Computed values

Compound	Space group	System	Functional	Result
(100) nickel sulfarsenide surface	Pca21, orthorhombic	8.4 Å film	r2SCAN+SOC	WF 5.02 eV
stannite-type CdCu2SiTe4	-	Pd(Cu) defect, 1 in 8	DFT-r2SCAN	lattice parameter along the a axis 6.137 Å; cell parameter along the c axis 11.96 Å; mean dopant–neighbour distance over the 4 closest atoms 2.627 Å; atomic volume change ΔΩ/Ω_0 0.458 %
(10-10) In6PtSr2 surface	P-3m1, trigonal	22.8 Å film	DFT-PBEsol	WF 3.15 eV
ordered ZrBr0.5Cl1.5I2	P1, triclinic	-	PET-OMat-S+D3(BJ) (machine-learned potential)	V/N 34.6 Å³ per atom